TiCoPtAl in R3m, neutral Ti-site vacancy, simulation box of 32 atoms by GGA-PBEsol (remark: doubtful: the moment doesn't fit the electron count, so bands are partly filled on this k-mesh) → net magnetic moment of the simulation cell (spin only) 5.214 μ_B, maximum atom-resolved spin moment 1.312 μ_B
strontium hafnate in R-3c, Sb replacing Hf, substitution level 1/6 by r²SCAN → net magnetic moment of the simulation cell (spin only) 1 μ_B, maximum atom-resolved spin moment 0.225 μ_B
Cs2HfF4Cl2 in C2/m, Se replacing Cl, substitution level 1/8 by GGA-PBEsol → net magnetic moment of the simulation cell (spin only) 1 μ_B, maximum atom-resolved spin moment 0.648 μ_B
thortveitite-type scandium pyrogermanate in C2/m, Li replacing Ge, dopant: Li, 25% by GGA-PBEsol → net magnetic moment of the simulation cell (spin only) 3 μ_B, maximum atom-resolved spin moment 0.709 μ_B
Al2SSe2 in I41md, Sb substituting for S, 1 in 6 by GGA-PBEsol → net magnetic moment of the simulation cell (spin only) 1 μ_B, maximum atom-resolved spin moment 0.344 μ_B
Rb2CaCdF6 in Fm-3m, neutral Ca interstitial, 40-atom cell by GGA-PBEsol (remark: doubtful) → net magnetic moment of the simulation cell (spin only) 0.245 μ_B, maximum atom-resolved spin moment 0.016 μ_B
CsKNa2Te2 in P4mm, neutral Na vacancy, 24-atom cell by WC (remark: doubtful) → net magnetic moment of the simulation cell (spin only) 0.997 μ_B
MnPdO4 in P21/c, Pt substituting for Pd, 1 in 6 by DFT-LDA → net magnetic moment of the simulation cell (spin only) 0.009 μ_B, maximum atom-resolved spin moment 2.267 μ_B
Sc3Ga2Al3N8 in P3m1, neutral Al-site vacancy (site 3 of 3), simulation box of 64 atoms by r²SCAN → net magnetic moment of the simulation cell (spin only) 3 μ_B, maximum atom-resolved spin moment 0.626 μ_B
YAgHfS4 in Imma, neutral Y vacancy, 28-atom cell by TASK (remark: doubtful: the moment doesn't fit the electron count, so bands are partly filled on this k-mesh) → net magnetic moment of the simulation cell (spin only) 1.993 μ_B, maximum atom-resolved spin moment 0.185 μ_B
GaAl2BAs4 in R3m, neutral Al vacancy (site 1 of 2), 32-atom cell by GGA-PBEsol (remark: doubtful) → net magnetic moment of the simulation cell (spin only) 0.945 μ_B
KCdBiCl6 in P312, neutral Cl-site vacancy, simulation box of 27 atoms by r2SCAN+D3(BJ) → net magnetic moment of the simulation cell (spin only) 1 μ_B, maximum atom-resolved spin moment 0.369 μ_B
Sc3MoO6 in R-3, La replacing Sc, substitution level 1/12 by r²SCAN → net magnetic moment of the simulation cell (spin only) 12 μ_B, maximum atom-resolved spin moment 1.868 μ_B
NaScAs2O7 in C2, Sn replacing As, dopant: Sn, 25% by AM05 → net magnetic moment of the simulation cell (spin only) 0.995 μ_B, maximum atom-resolved spin moment 0.659 μ_B
monoclinic lanthanum tantalate, Sn replacing Ta, substitution level 1/4 by GGA-PBEsol → net magnetic moment of the simulation cell (spin only) 0.949 μ_B, maximum atom-resolved spin moment 0.144 μ_B
SrH12O6Cl2 in P321, Te replacing Cl, substitution level 1/4 by TASK → net magnetic moment of the simulation cell (spin only) 0.996 μ_B, maximum atom-resolved spin moment 0.509 μ_B
wolframite-type nickel molybdate in P2/c, Fe replacing Ni, substitution level 1/4 by r²SCAN (remark: not the ground state) → net magnetic moment of the simulation cell (spin only) 10 μ_B, maximum atom-resolved spin moment 3.707 μ_B
ZrTiSnS6 in P3m1, neutral Sn self-interstitial, simulation box of 36 atoms by r2SCAN+rVV10 (remark: doubtful: the moment doesn't fit the electron count, so bands are partly filled on this k-mesh) → net magnetic moment of the simulation cell (spin only) 0.666 μ_B, maximum atom-resolved spin moment 0.070 μ_B
Al6N5P in P31m, C replacing P, substitution level 1/6 by r2SCAN+D3(BJ)-ATM → net magnetic moment of the simulation cell (spin only) 1 μ_B, maximum atom-resolved spin moment 0.336 μ_B
Fe4CoPd2Ni in P4/mmm, neutral Ni vacancy, 32-atom cell by HSE → net magnetic moment of the simulation cell (spin only) 62.68 μ_B, maximum atom-resolved spin moment 3.397 μ_B
LiSc2NbO6 in R3, Mo replacing Nb, substitution level 1/4 by r²SCAN → net magnetic moment of the simulation cell (spin only) 1 μ_B
YHBrI, neutral Br vacancy in a sheet, 36-atom cell by GGA-PBEsol → net magnetic moment of the simulation cell (spin only) 1 μ_B
Ag2InGaO4 in P-3m1, P replacing O (next to 1 Ag and 3 Ga), substitution level 1/16 by PBEsol+D3(BJ) (remark: doubtful) → net magnetic moment of the simulation cell (spin only) 0.375 μ_B, maximum atom-resolved spin moment 0.155 μ_B
TaVO5 in Pnma, Re replacing Ta, substitution level 1/4 by GAM (remark: doubtful: the moment doesn't fit the electron count, so bands are partly filled on this k-mesh) → net magnetic moment of the simulation cell (spin only) 1.5 μ_B, maximum atom-resolved spin moment 0.857 μ_B
BaMn2PAs in I4mm, Te replacing As, substitution level 1/5 by HSE → net magnetic moment of the simulation cell (spin only) 48.47 μ_B, maximum atom-resolved spin moment 4.388 μ_B
NiCr2TiO6 in R3, Zr substituting for Ti, 1 in 4 by GGA-PBEsol → net magnetic moment of the simulation cell (spin only) 16 μ_B, maximum atom-resolved spin moment 2.465 μ_B
titanium trisulfide in P21/m, Be replacing S (site 3 of 3), substitution level 1/24 by rVV10 (remark: doubtful: the moment doesn't fit the electron count, so bands are partly filled on this k-mesh) → net magnetic moment of the simulation cell (spin only) 0.806 μ_B, maximum atom-resolved spin moment 0.243 μ_B
bismuth ferrite in R-3, Sn replacing Bi, substitution level 1/8 by GGA-PBEsol → net magnetic moment of the simulation cell (spin only) 1 μ_B, maximum atom-resolved spin moment 3.655 μ_B
VPtSe4, P replacing Se (site 3 of 4) in a sheet, dopant: P, 12.5% by LDA+U → net magnetic moment of the simulation cell (spin only) 1 μ_B, maximum atom-resolved spin moment 0.844 μ_B
Zn3Mo2O9 in P21/m, Ga replacing Zn (site 3 of 3), substitution level 1/6 by GGA-PBEsol → net magnetic moment of the simulation cell (spin only) 1 μ_B, maximum atom-resolved spin moment 0.241 μ_B
SbVO4 in I41md, neutral vanadium-on-Sb antisite, simulation box of 24 atoms by HSE → net magnetic moment of the simulation cell (spin only) 8 μ_B, maximum atom-resolved spin moment 1.633 μ_B
Ga6AlSb7 in R3, neutral Sb vacancy (site 3 of 3), 28-atom cell by PBE0 (remark: doubtful) → net magnetic moment of the simulation cell (spin only) 1 μ_B